DFT results

Compound, Space group, Case, Method, Remark, Result
ordered ZnSe0.5Te0.5, P3m1, "substitutional Sb on the Te site (SbTe) (site 3 of 4), 1/12 substitution", BEEF-vdW, "doubtful: the moment doesn't fit the electron count, so bands are partly filled on this k-mesh", total spin magnetic moment of the cell 0.542 μ_B; highest spin moment of any atom 0.074 μ_B
Cs5HF4, I4/m, "neutral Cs interstitial (Cs_i), supercell size: 30 atoms", GGA-PBEsol, -, total spin magnetic moment of the cell 1 μ_B; highest spin moment of any atom 0.034 μ_B
K2CdSn, Cmcm, "As substituting for Sn, 1 in 8", HSE, -, total spin magnetic moment of the cell 1 μ_B; highest spin moment of any atom 0.027 μ_B
ThTl2F6, P-62m, "neutral missing F atom (VF) (1-fold site), supercell size: 27 atoms", r²SCAN, -, total spin magnetic moment of the cell 1 μ_B; highest spin moment of any atom 0.063 μ_B
cubic tin dioxide, Pa-3, "substitutional Rh on the Sn site (RhSn), 1/16 substitution", GGA-PBEsol, -, total spin magnetic moment of the cell 1 μ_B; highest spin moment of any atom 0.493 μ_B
Ga2AlPAs2, P3m1, "neutral missing As atom (VAs) (site 3 of 4), supercell size: 48 atoms", DFT-LDA, "doubtful: the moment doesn't fit the electron count, so bands are partly filled on this k-mesh", total spin magnetic moment of the cell 0.556 μ_B; highest spin moment of any atom 0.033 μ_B
Cu2MnSbS4, I-42m, "neutral missing Sb atom (VSb), supercell size: 32 atoms", HSE, -, total spin magnetic moment of the cell 14.71 μ_B; highest spin moment of any atom 4.321 μ_B
Fr2ZnTe2, C2/c, "substitutional Bi on the Te site (BiTe), 1/12 substitution", r²SCAN, -, total spin magnetic moment of the cell 1 μ_B; highest spin moment of any atom 0.338 μ_B
La3MnAlS7, P63, "Y substituting for La, 1 in 6", r2SCAN+rVV10, not the ground state, total spin magnetic moment of the cell 10 μ_B; highest spin moment of any atom 4.284 μ_B
ordered In0.625Ga0.375Se, P3m1, "substitutional Si on the In site (SiIn) (site 5 of 5), 1/15 substitution", DFT-LDA, doubtful, total spin magnetic moment of the cell 0.249 μ_B; highest spin moment of any atom 0.029 μ_B
Ba2LaTaO6, R-3, "substitutional Sr on the Ta site (SrTa), 1/4 substitution", WC, -, total spin magnetic moment of the cell 2.999 μ_B; highest spin moment of any atom 0.365 μ_B
Ba2LaNbO6, R-3, "substitutional Mo on the Nb site (MoNb), 1/4 substitution", PBEsol+SOC, -, total spin magnetic moment of the cell 0.982 μ_B; highest spin moment of any atom 0.666 μ_B; highest atom-resolved orbital moment mL in absolute value 0.030 μ_B
perovskite scandium chromite, -, "neutral missing O atom (VO) (site 2 of 2), supercell size: 40 atoms", AK13, not the ground state, total spin magnetic moment of the cell 24 μ_B; highest spin moment of any atom 3.092 μ_B
ordered Mg0.75Zn0.25O, Cm, "substitutional Au on the Mg site (AuMg) (site 1 of 3), 1/12 substitution", GGA-PBEsol, -, total spin magnetic moment of the cell 1 μ_B; highest spin moment of any atom 0.342 μ_B
MnFe2Al, I4/mmm, "Cu substituting for Fe, 1 in 16", GGA-PBEsol, "doubtful: the moment doesn't fit the electron count, so bands are partly filled on this k-mesh", total spin magnetic moment of the cell 1.146 μ_B; highest spin moment of any atom 2.249 μ_B
Mg3CdZn3O7, R3m, "neutral missing Zn atom (VZn) (site 3 of 3), supercell size: 42 atoms", DFT-LDA, "doubtful: the moment doesn't fit the electron count, so bands are partly filled on this k-mesh", total spin magnetic moment of the cell 1.752 μ_B; highest spin moment of any atom 0.388 μ_B
Ga6Se5S, P3m1, "substitutional Hg on the Ga site (HgGa) (site 4 of 6), 1/24 substitution", r²SCAN, doubtful, total spin magnetic moment of the cell 0.001 μ_B; highest spin moment of any atom 0.000 μ_B
ordered Sc0.2In0.8N, Cm, "neutral missing In atom (VIn) (site 4 of 4), supercell size: 30 atoms", GGA-PBEsol, -, total spin magnetic moment of the cell 3 μ_B; highest spin moment of any atom 0.600 μ_B
BaMgPF, P4/nmm, "neutral missing P atom (VP), supercell size: 64 atoms", HSE, doubtful, total spin magnetic moment of the cell 1 μ_B
trirutile zinc tantalate, -, "substitutional Ca on the Ta site (CaTa), 1/8 substitution", GGA-PBEsol, "doubtful: the moment doesn't fit the electron count, so bands are partly filled on this k-mesh", total spin magnetic moment of the cell 2.058 μ_B; highest spin moment of any atom 0.329 μ_B
BaN3Cl, P2_1/m, "neutral missing N atom (VN) (2-fold site), supercell size: 30 atoms", r2SCAN+rVV10, -, total spin magnetic moment of the cell 1 μ_B
Sr2Cu2SSeF2, P4mm, "substitutional Mn on the Cu site (MnCu), 1/8 substitution", r2SCAN+rVV10, -, total spin magnetic moment of the cell 4.074 μ_B; highest spin moment of any atom 3.627 μ_B
monoclinic aluminum niobate, C2/m, "substitutional Rh on the Nb site (RhNb), 1/6 substitution", r2SCAN+D3(BJ)-ATM, -, total spin magnetic moment of the cell 2 μ_B; highest spin moment of any atom 0.830 μ_B
MoVSe4, P-3m1, "Ga substituting for V, 1 in 6", HSE06+D3(BJ), -, total spin magnetic moment of the cell 5.162 μ_B; highest spin moment of any atom 1.347 μ_B